Simulation summary

CrSn(PO₄)₂ (P2₁/m) | r2SCAN+U | mean Cr spin moment together with the spin it induces in its surroundings: 4 μ_B